Y3SnSe2 (space group C2/m, #12), (10-1) facet by r2SCAN meta-GGA → surface formation energy 0.58 J m⁻²
Ba6PtTi5O18 (space group P3m1, #156), (11-20) facet by r2SCAN meta-GGA → surface formation energy 1.11 J m⁻²
VFe4Co (space group P4/mmm), (111) surface by r2SCAN meta-GGA → surface formation energy 2.79 J m⁻²
BaMgO2 (space group P3121), (02-21) surface by r2SCAN meta-GGA → surface formation energy 1.10 J m⁻²
Rh2GaGe2 (space group P-3m1, #164), (0001) facet by r2SCAN meta-GGA → surface formation energy 0.98 J m⁻²
Hg2In2S (space group R-3m, #166), (12-35) facet by r2SCAN+rVV10 → surface formation energy 0.51 J m⁻²
La2SiO5 (space group P21/c), (011) surface by r2SCAN meta-GGA → surface formation energy 0.94 J m⁻²
BaGa2GeS6 (space group P1, #1), (010) facet by r2SCAN meta-GGA → surface formation energy 0.41 J m⁻²